Simulation summary

compound & case & theory & remark & result \\
\hline
gas-phase reaction In(NMe2)2 → In(NMe2) + NMe2 & - & a collision-limit estimate on PBE0-D3(BJ) & not checked against measurements & log₁₀ of the upper-bound high-pressure-limit rate coefficient in s⁻¹ at 200 °C 11.6; log₁₀ of the upper-bound high-pressure-limit rate coefficient in s⁻¹ at 300 °C 12.8 \\
gas-phase reaction CoCl2(PMe3) → CoCl2 + PMe3 & - & a collision-limit estimate on r2SCAN-D4//PBE0-D3(BJ) & not checked against measurements; a ground state's spin is unsure & log₁₀ of the upper-bound high-pressure-limit rate coefficient in s⁻¹ at 200 °C 1.6; log₁₀ of the upper-bound high-pressure-limit rate coefficient in s⁻¹ at 300 °C 4.2; log₁₀ of the upper-bound high-pressure-limit rate coefficient in s⁻¹ at 400 °C 6.1 \\
the gas-phase reaction NiF2 → NiF + F & - & a collision-limit estimate on ωB97M(2)//PBE0-D3(BJ) & not checked against measurements; the program warned about an electronic state & log₁₀ of the upper-bound high-pressure-limit rate coefficient in s⁻¹ at 200 °C -35.2; log₁₀ of the upper-bound high-pressure-limit rate coefficient in s⁻¹ at 300 °C -26.1; log₁₀ of the upper-bound high-pressure-limit rate coefficient in s⁻¹ at 400 °C -19.8 \\
gas-phase reaction Ge(acac)2 → Ge(acac) + acac & acac: acetylacetonato & a collision-limit estimate on CCSD(T)//PBE0-D3(BJ) & not checked against measurements & log₁₀ of the upper-bound high-pressure-limit rate coefficient in s⁻¹ at 200 °C -16.6; log₁₀ of the upper-bound high-pressure-limit rate coefficient in s⁻¹ at 300 °C -10.1; log₁₀ of the upper-bound high-pressure-limit rate coefficient in s⁻¹ at 400 °C -5.5 \\
gas-phase reaction InMe3(OMe2) → InMe3 + Me2O & - & a collision-limit estimate on r2SCAN-D4//PBE0-D3(BJ) & not checked against measurements & log₁₀ of the upper-bound high-pressure-limit rate coefficient in s⁻¹ at 200 °C 12.1; log₁₀ of the upper-bound high-pressure-limit rate coefficient in s⁻¹ at 300 °C 13.0 \\
gas-phase reaction Fe(hfac)2 → Fe(hfac) + hfac & hfac: hexafluoroacetylacetonato & a collision-limit estimate on ωB97M-V//PBE0-D3(BJ) & not checked against measurements; a ground state's spin is unsure & log₁₀ of the upper-bound high-pressure-limit rate coefficient in s⁻¹ at 200 °C -34.3; log₁₀ of the upper-bound high-pressure-limit rate coefficient in s⁻¹ at 300 °C -24.5; log₁₀ of the upper-bound high-pressure-limit rate coefficient in s⁻¹ at 400 °C -17.7 \\
gas-phase reaction YCl2(OSiMe3) → YCl2 + OSiMe3 & - & a collision-limit estimate on PBE0-D3(BJ) & not checked against measurements & log₁₀ of the upper-bound high-pressure-limit rate coefficient in s⁻¹ at 200 °C -41.6; log₁₀ of the upper-bound high-pressure-limit rate coefficient in s⁻¹ at 300 °C -31.1; log₁₀ of the upper-bound high-pressure-limit rate coefficient in s⁻¹ at 400 °C -23.7 \\
gas-phase reaction [Al(NHtBu)3]2 → 2 Al(NHtBu)3 & - & a collision-limit estimate on ωB97M-V//PBE0-D3(BJ) & not checked against measurements & log₁₀ of the upper-bound high-pressure-limit rate coefficient in s⁻¹ at 200 °C -4.3; log₁₀ of the upper-bound high-pressure-limit rate coefficient in s⁻¹ at 300 °C 0.2; log₁₀ of the upper-bound high-pressure-limit rate coefficient in s⁻¹ at 400 °C 3.4 \\
gas-phase reaction [LiMe]2 → 2 LiMe & - & a collision-limit estimate on ωB97M-V//PBE0-D3(BJ) & not checked against measurements & log₁₀ of the upper-bound high-pressure-limit rate coefficient in s⁻¹ at 200 °C -3.3; log₁₀ of the upper-bound high-pressure-limit rate coefficient in s⁻¹ at 300 °C 0.2; log₁₀ of the upper-bound high-pressure-limit rate coefficient in s⁻¹ at 400 °C 2.6 \\
gas-phase reaction BCl2(NMe2) → BCl2 + NMe2 & - & a collision-limit estimate on ωB97M(2)//PBE0-D3(BJ) & not checked against measurements & log₁₀ of the upper-bound high-pressure-limit rate coefficient in s⁻¹ at 200 °C -38.6; log₁₀ of the upper-bound high-pressure-limit rate coefficient in s⁻¹ at 300 °C -28.4; log₁₀ of the upper-bound high-pressure-limit rate coefficient in s⁻¹ at 400 °C -21.3 \\
the gas-phase reaction BHEt2 → BEt2 + H & - & a collision-limit estimate on ωB97M-V//PBE0-D3(BJ) & not checked against measurements & log₁₀ of the upper-bound high-pressure-limit rate coefficient in s⁻¹ at 200 °C -31.5; log₁₀ of the upper-bound high-pressure-limit rate coefficient in s⁻¹ at 300 °C -23.1; log₁₀ of the upper-bound high-pressure-limit rate coefficient in s⁻¹ at 400 °C -17.1 \\
the gas-phase reaction WOF4 → WOF3 + F & - & a collision-limit estimate on ωB97M-V//PBE0-D3(BJ) & not checked against measurements & log₁₀ of the upper-bound high-pressure-limit rate coefficient in s⁻¹ at 200 °C -39.7; log₁₀ of the upper-bound high-pressure-limit rate coefficient in s⁻¹ at 300 °C -29.6; log₁₀ of the upper-bound high-pressure-limit rate coefficient in s⁻¹ at 400 °C -22.5 \\
gas-phase reaction ZnBr → Zn + Br & - & a collision-limit estimate on PBE0-D3(BJ) & not checked against measurements & log₁₀ of the upper-bound high-pressure-limit rate coefficient in s⁻¹ at 200 °C -5.0; log₁₀ of the upper-bound high-pressure-limit rate coefficient in s⁻¹ at 300 °C -1.7; log₁₀ of the upper-bound high-pressure-limit rate coefficient in s⁻¹ at 400 °C 0.6 \\
gas-phase reaction InCl2I → InClI + Cl & - & a collision-limit estimate on CCSD(T)//PBE0-D3(BJ) & not checked against measurements & log₁₀ of the upper-bound high-pressure-limit rate coefficient in s⁻¹ at 200 °C -21.4; log₁₀ of the upper-bound high-pressure-limit rate coefficient in s⁻¹ at 300 °C -14.7; log₁₀ of the upper-bound high-pressure-limit rate coefficient in s⁻¹ at 400 °C -9.9 \\
the gas-phase reaction IrF3 → IrF2 + F & - & a collision-limit estimate on CCSD(T)//PBE0-D3(BJ) & not checked against measurements; the program warned about an electronic state & log₁₀ of the upper-bound high-pressure-limit rate coefficient in s⁻¹ at 200 °C -16.4; log₁₀ of the upper-bound high-pressure-limit rate coefficient in s⁻¹ at 300 °C -10.8; log₁₀ of the upper-bound high-pressure-limit rate coefficient in s⁻¹ at 400 °C -6.9 \\
gas-phase reaction Hf(MeCp)Me3 → Hf(MeCp)Me2 + Me & - & a collision-limit estimate on ωB97M-V//PBE0-D3(BJ) & not checked against measurements & log₁₀ of the upper-bound high-pressure-limit rate coefficient in s⁻¹ at 200 °C -18.1; log₁₀ of the upper-bound high-pressure-limit rate coefficient in s⁻¹ at 300 °C -11.7; log₁₀ of the upper-bound high-pressure-limit rate coefficient in s⁻¹ at 400 °C -7.3 \\